DFT results

Ba6ZrSe5S3 (Fmm2) was studied in revTPSS (remark: doubtful: it includes the strain energy of another functional's geometry), where its ΔE<sub>mix</sub> vs. Fm-3m Ba<sub>6</sub>ZrS<sub>8</sub> and Fm-3m Ba<sub>6</sub>ZrSe<sub>8</sub> equals 9.231 meV atom⁻¹.

Ba6ZrSe2S6 (Fm-3m) was studied in revTPSS (remark: doubtful: it includes the strain energy of another functional's geometry), where its ΔE<sub>mix</sub> vs. Fm-3m Ba<sub>6</sub>ZrS<sub>8</sub> and Fm-3m Ba<sub>6</sub>ZrSe<sub>8</sub> equals 14.97 meV atom⁻¹.